First-principles data

Calculations on Ga2AtBr (C2/m) with r2SCAN+rVV10 shifted to the HSE06 gap yield a calculated absorption onset energy minus bandgap of 0.28 eV, a photon energy at which the direct absorption coefficient reaches 10 μm⁻¹ of 1.45 eV, a direct absorption coefficient at 589 nm of 13 per μm and an ideal PCE at 0.5 μm absorber thickness (direct transitions only) of 23.2 %. Calculations on Li2Pb3HfS6 (C2/m) with r2SCAN shifted to the HSE06 gap+SOC yield a calculated absorption onset energy minus bandgap of 0.51 eV, a photon energy at which the direct absorption coefficient reaches 10 μm⁻¹ of 2.66 eV, a direct absorption coefficient at 589 nm of 0.96 per μm and an ideal PCE at 0.5 μm absorber thickness (direct transitions only) of 16.4 %. With r2SCAN+U shifted to the HSE06 gap, we obtain for Sr18Co12O35 (P1) a calculated absorption onset energy minus bandgap of 0.33 eV, a photon energy at which the direct absorption coefficient reaches 10 μm⁻¹ of 3.34 eV, a direct absorption coefficient at 589 nm of 0.00 per μm and an ideal PCE at 0.5 μm absorber thickness (direct transitions only) of 8.3 %. With r2SCAN+rVV10 shifted to the HSE06 gap, we obtain for K2Ca2USe6 (C2/m) a calculated absorption onset energy minus bandgap of 0.39 eV, a photon energy at which the direct absorption coefficient reaches 10 μm⁻¹ of 2.60 eV, a direct absorption coefficient at 589 nm of 0.13 per μm and an ideal PCE at 0.5 μm absorber thickness (direct transitions only) of 14.3 %. Calculations on Ba2Ca2BiSbO (I4mm) with r2SCAN+rVV10 shifted to the HSE06 gap yield a calculated absorption onset energy minus bandgap of 0.02 eV, a photon energy at which the direct absorption coefficient reaches 10 μm⁻¹ of 2.45 eV, a direct absorption coefficient at 589 nm of 7.4 per μm and an ideal PCE at 0.5 μm absorber thickness (direct transitions only) of 28.0 %. With r2SCAN shifted to the HSE06 gap+SOC, we obtain for SrMgBiI (R-3m) a calculated absorption onset energy minus bandgap of 0.28 eV, a photon energy at which the direct absorption coefficient reaches 10 μm⁻¹ of 2.55 eV, a direct absorption coefficient at 589 nm of 5.5 per μm and an ideal PCE at 0.5 μm absorber thickness (direct transitions only) of 24.4 %. With r2SCAN+U shifted to the HSE06 gap, we obtain for KMoF6 (Immm) a calculated absorption onset energy minus bandgap of 3.55 eV, a photon energy at which the direct absorption coefficient reaches 10 μm⁻¹ of 5.80 eV, a direct absorption coefficient at 589 nm of 0.00 per μm and an ideal PCE at 0.5 μm absorber thickness (direct transitions only) of 0.8 %. With r2SCAN+U shifted to the HSE06 gap, we obtain for FeMoO4 (P2_1/c) a calculated absorption onset energy minus bandgap of 0.05 eV, a photon energy at which the direct absorption coefficient reaches 10 μm⁻¹ of 3.16 eV, a direct absorption coefficient at 589 nm of 0.00 per μm and an ideal PCE at 0.5 μm absorber thickness (direct transitions only) of 7.5 %. With r2SCAN+rVV10 shifted to the HSE06 gap, we obtain for 1T-Sc2CCl2 a calculated absorption onset energy minus bandgap of 0.38 eV, a photon energy at which the direct absorption coefficient reaches 10 μm⁻¹ of 2.05 eV and an ideal PCE at 0.5 μm absorber thickness (direct transitions only) of 17.5 %. With r2SCAN shifted to the HSE06 gap+SOC, we obtain for BaMgBiF (P4/nmm) a calculated absorption onset energy minus bandgap of 0.82 eV, a photon energy at which the direct absorption coefficient reaches 10 μm⁻¹ of 2.46 eV, a direct absorption coefficient at 589 nm of 2.4 per μm and an ideal PCE at 0.5 μm absorber thickness (direct transitions only) of 13.7 %. With r2SCAN shifted to the HSE06 gap+SOC, we obtain for Li2LaBiSe4 (P2/m) a calculated absorption onset energy minus bandgap of 0.56 eV, a photon energy at which the direct absorption coefficient reaches 10 μm⁻¹ of 2.22 eV, a direct absorption coefficient at 589 nm of 1.8 per μm and an ideal PCE at 0.5 μm absorber thickness (direct transitions only) of 14.8 %. Calculations on CsCdInAs2 (C2/m) with r2SCAN+rVV10 shifted to the HSE06 gap yield a calculated absorption onset energy minus bandgap of 0.14 eV, a photon energy at which the direct absorption coefficient reaches 10 μm⁻¹ of 2.19 eV, a direct absorption coefficient at 589 nm of 8.9 per μm and an ideal PCE at 0.5 μm absorber thickness (direct transitions only) of 26.0 %.